Calculated properties

r2SCAN run on Sr₂MgIn₄Al₃ [P4̄m2] finished: electric field gradient V_zz at Sr = 2.06 ×10²¹ V/m², strontium electric field gradient (EFG) asymmetry parameter = 0.70, absolute value of the nuclear quadrupole coupling constant of strontium = 15.2 MHz, highest nuclear quadrupole resonance frequency of strontium = 2.42 MHz, electric field gradient V_zz at Mg = -1.06 ×10²¹ V/m², magnesium electric field gradient (EFG) asymmetry parameter = 0.00
r2SCAN run on CsCoHfS₃ [P2₁/m] finished: Co-projected spin moment magnitude from a calculation with spin-orbit coupling = 1.73 μB